Simulation summary

formula, symmetry, case, method, calculated E_g [eV]
ordered In1.5Ga0.5O3, R-3, R-3 order with 50% unlike pairs, DFT-PBE, 1.11